Computed values

BaNiIn in P2_1/m by r²SCAN+rVV10 -> volume-normalised absorption cross-section of a small spherical particle in water over 400–700 nm 25 μm²/μm³, volume-normalised absorption cross-section of a small spherical particle in water over 700–1350 nm 7.5 μm²/μm³
Sr3Pt8Bi in R3m by DFT-r2SCAN -> volume-normalised absorption cross-section of a small spherical particle in water over 400–700 nm 15 μm²/μm³, volume-normalised absorption cross-section of a small spherical particle in water over 700–1350 nm 5.8 μm²/μm³
PtB in P-3m1 by DFT-r2SCAN -> volume-normalised absorption cross-section of a small spherical particle in water over 400–700 nm 12 μm²/μm³, volume-normalised absorption cross-section of a small spherical particle in water over 700–1350 nm 4.0 μm²/μm³
YRuAl in Pbcm by DFT-r2SCAN -> volume-normalised absorption cross-section of a small spherical particle in water over 400–700 nm 16 μm²/μm³, volume-normalised absorption cross-section of a small spherical particle in water over 700–1350 nm 4.7 μm²/μm³
Ag4AuZn3 in Pmm2 by DFT-r2SCAN -> volume-normalised absorption cross-section of a small spherical particle in water over 400–700 nm 22 μm²/μm³, volume-normalised absorption cross-section of a small spherical particle in water over 700–1350 nm 2.0 μm²/μm³
Ni7AlSn2As2 in I4/mmm by DFT-r2SCAN -> volume-normalised absorption cross-section of a small spherical particle in water over 400–700 nm 16 μm²/μm³, volume-normalised absorption cross-section of a small spherical particle in water over 700–1350 nm 3.8 μm²/μm³
SrAuIn2 in Cmcm by DFT-r2SCAN -> volume-normalised absorption cross-section of a small spherical particle in water over 400–700 nm 14 μm²/μm³, volume-normalised absorption cross-section of a small spherical particle in water over 700–1350 nm 5.8 μm²/μm³
La2RhIn3 in Pmm2 by DFT-r2SCAN -> volume-normalised absorption cross-section of a small spherical particle in water over 400–700 nm 19 μm²/μm³, volume-normalised absorption cross-section of a small spherical particle in water over 700–1350 nm 6.0 μm²/μm³
Zr4IrZn3 in Pmmm by DFT-r2SCAN -> volume-normalised absorption cross-section of a small spherical particle in water over 400–700 nm 15 μm²/μm³, volume-normalised absorption cross-section of a small spherical particle in water over 700–1350 nm 4.2 μm²/μm³
La3Ga4Si2 in C2/m by DFT-r2SCAN -> volume-normalised absorption cross-section of a small spherical particle in water over 400–700 nm 15 μm²/μm³, volume-normalised absorption cross-section of a small spherical particle in water over 700–1350 nm 4.1 μm²/μm³
Au3SnBi3 in R-3 by r²SCAN+rVV10 -> volume-normalised absorption cross-section of a small spherical particle in water over 400–700 nm 12 μm²/μm³, volume-normalised absorption cross-section of a small spherical particle in water over 700–1350 nm 3.3 μm²/μm³
CaScB4 in P6/mmm by DFT-r2SCAN -> volume-normalised absorption cross-section of a small spherical particle in water over 400–700 nm 18 μm²/μm³, volume-normalised absorption cross-section of a small spherical particle in water over 700–1350 nm 13 μm²/μm³